Calculations on Ag2HgSnS3Te (space group Cm) with r2SCAN yield a formation energy of -0.28 eV/atom.
With PBEsol, we obtain for SrCa3MgIn3 (space group R3m) a formation energy of -0.41 eV/atom.
With HSE06, we obtain for Ru2Cu3Al5 (space group C2/m) a formation energy of -0.46 eV/atom.
With BEEF-vdW, we obtain for HfPdCu (space group I4mm) (remark: doubtful: it includes the strain energy of another functional's geometry) a formation energy of -0.50 eV/atom.
Calculations on TiNiCu2 (space group P21/m) with PBEsol yield a formation energy of -0.16 eV/atom.
Calculations on Fe4Si3Ge5 (space group C2) with AM05 (remark: doubtful: it includes the strain energy of another functional's geometry) yield a formation energy of -0.11 eV/atom.
With PET-OMat-S (machine-learned potential), we obtain for Ni2AuIn4 (space group R-3m) a formation energy of -0.14 eV/atom.
Calculations on Mg2Au4CuSn (space group R-3m) with PET-OMat-S (machine-learned potential) yield a formation energy of -0.35 eV/atom.
Calculations on Sr4CuNi3Ge2Si2 (space group Fmm2) with LDA (remark: doubtful: it includes the strain energy of another functional's geometry) yield a formation energy of -0.48 eV/atom.
With r2SCAN+D3(BJ), we obtain for HfPtS3Se (space group Pm) a formation energy of -1.08 eV/atom.
Calculations on Np4S3O (space group Pm-3m) with SevenNet-l3i5 (machine-learned potential) yield a formation energy of -1.41 eV/atom.
With r2SCAN, we obtain for RhNi3Pt (space group Cm) a formation energy of -0.05 eV/atom.